Calculated properties

## reaction of the SiO2 model cluster SiF3-OSiH3 with two molecules of HF in water that breaks the Si–O bond, associative reaction path, 1 M etchant as a preformed complex, 3 added explicit waters
DLPNO-CCSD(T)/CBS//B3LYP-D4 plus ωB97M-V/SMD solvation results
remark: this method missed its lab check
Gibbs free energy barrier at 25 °C (largest rise from the reactants or any preceding minimum): 42.3 kJ mol⁻¹
log₁₀(k_TST/s⁻¹) per bond (25 °C, [preassociated etchant] = 1 M): 5.4

## wet-etch step in which H2SO4 in water breaks the Ga-As bond of the GaAs cluster model Ga(OH)2(H2O)-AsH2, pathway with the new ligand coordinating to the metal first, 3 additional explicit waters, preformed etchant complex at 1 mol/L
ωB97M-V/SMD//B3LYP-D4 results
remark: this method missed its lab check; the metal has fewer neighbors than in many solids, so may react far more easily than its film; the metal may hold too few waters; ωB97M-V's barriers on metals are below measured ones
maximum Gibbs energy rise from the reactants or any on- or off-path minimum to a later transition state at 25 °C: 71.2 kJ mol⁻¹
log₁₀(k_TST/s⁻¹) per bond (25 °C, [preassociated etchant] = 1 M): 0.3

## aqueous-phase Zr–N bond scission by F⁻ in the model cluster Zr(OH)3-NH2 for the oxidised surface of zirconium nitride, with 3 extra explicit water molecules and 1 M etchant, route where the new group first attaches to the metal
ωB97M-V/C-PCM//B3LYP-D4 results
remark: this method missed its lab check; the metal has fewer neighbors than in many solids, so may react far more easily than its film; the metal may hold too few waters; ωB97M-V's barriers on metals are below measured ones
Gibbs free energy barrier at 25 °C (largest rise from the reactants or any preceding minimum): 48.4 kJ mol⁻¹
log10 of the Eyring rate constant per bond (s⁻¹) at 25 °C and 1 M etchant: 4.3

## Si-Si bond cleavage in SiH2(OH)-SiF3 (a cluster model of silicon) by HF2⁻ in aqueous solution, 3 added explicit waters, c(etchant) = 1 mol/L, associative path instead of the lowest path located
DLPNO-CCSD(T)/CBS//B3LYP-D4 plus ωB97M-V/SMD solvation results
remark: this method missed its lab check
Gibbs free energy barrier at 25 °C (largest rise from the reactants or any preceding minimum): 35.7 kJ mol⁻¹

## aqueous acid attack by H3O⁺ on cluster-modeled SiCN (Si(OH)3-N(CH3)2) with hydrolytic Si-N bond rupture, 3 additional explicit water molecules, 1 M etchant, associative mechanism
ωB97M-V/C-PCM//B3LYP-D4 results
remark: this method missed its lab check; ωB97M-V's Si-N barriers are far below those from measured etch rates
Gibbs free energy barrier at 25 °C (largest rise from the reactants or any preceding minimum): 40.6 kJ mol⁻¹
log10 of the Eyring rate constant per bond (s⁻¹) at 25 °C and 1 M etchant: 5.7

## aqueous cleavage of the In-O bond of In(OH)2(H2O)-OGa(OH)2(H2O) (a cluster model of an oxide of In, Ga, Zn or Sn, such as IGZO or ITO) by H2O2 (keeping its O-O bond), with 3 extra explicit water molecules and 1 M etchant, route where the new group first attaches to the metal
ωB97M-V/C-PCM//B3LYP-D4 results
remark: this method missed its lab check; the metal has fewer neighbors than in many solids, so may react far more easily than its film; the metal may hold too few waters; ωB97M-V's barriers on metals are below measured ones; forms with a further bridge, which can be much lower, were left out
Gibbs free energy barrier at 25 °C (largest rise from the reactants or any preceding minimum): 58.3 kJ mol⁻¹
log10 of the Eyring rate constant per bond (s⁻¹) at 25 °C and 1 M etchant: 2.6

## attack of HF in water that breaks the Si-Si bond of SiH2(OH)-Si(SiH3)2GeH3 (a model cluster for SiGe), 3 additional explicit water molecules, 1 M etchant, associative mechanism
ωB97M-V/C-PCM//B3LYP-D4 results
remark: this method missed its lab check
Gibbs free energy barrier at 25 °C (largest rise from the reactants or any preceding minimum): 66.1 kJ mol⁻¹
log10 of the Eyring rate constant per bond (s⁻¹) at 25 °C and 1 M etchant: 1.2

## Ge-H cleavage reaction between the HF2⁻ anion and SiGe in aqueous media (cluster model: Ge(SiH3)2(OH)-H), 3 added explicit waters, c(etchant) = 1 mol/L, associative path instead of the lowest path located
r²SCAN-D4/SMD//B3LYP-D4 results
remark: this method missed its lab check; rough, as a constrained structure stands in for a saddle; ωB97M-V's barriers for Ge and SiGe are far above those from measured etch rates
Gibbs free energy barrier at 25 °C (largest rise from the reactants or any preceding minimum): 95.2 kJ mol⁻¹